Simulation summary

| formula | functional | remark | activation energy E_a (reference: reactants adsorbed separately) [eV] |
|---|---|---|---|
| surface step RuCl4* + AlH2* → AlH2Cl* + RuCl3* on the Al/Ru-terminated (110) face of RuAl | optB88-vdW//rev-vdW-DF2 | the same calculation in rev-vdW-DF2 missed its lab check; further bonds break past the saddle | 0.83 |
| elementary step H2O(ads) + Cl(ads) → HCl(ads) + OH(ads) on the Al-terminated (10-11) surface of Ni2Al3 | optB88-vdW//rev-vdW-DF2 | the same calculation in rev-vdW-DF2 missed its lab check; a lower minimum lies just before the saddle | 0.73 |